DFT results

compound	system	theory	remark	energy of the transition state relative to the neutral dangling bond alone, H2 in the gas and a hole at the valence edge of 4H-SiC [eV]
a C dangling bond (backed by three Si, a C adatom over a second-layer C) near the interface of nitrided SiO2 on the polar faces of 4H-SiC	0.5 Å into the amorphous SiO2 from interface 1, the Si face, (0001), of 4H-SiC against nitrided SiO2, total charge +1, reaction: C-H + H on an anion → bare C + H2	r2SCAN	one path at one site in one model; the bonds that change differ from those named; an end point may not be fully relaxed; more than one step, with one saddle converged; the same calculation in HSE06 missed its lab check	-1.12
Si DB backed by three C atoms near the 4H-SiC(0001)/Al2O3 interface	0.9 Å into the 4H-SiC from interface 1, the Si face, (0001), of 4H-SiC against Al2O3, total charge +1, reaction: among the atoms of Si-H + H in a bond of the channel, a step that breaks C-H, Si-H and Al-O and forms O-H	r2SCAN	one path at one site in one model; a more direct path may be much lower; not checked against measurements	-0.03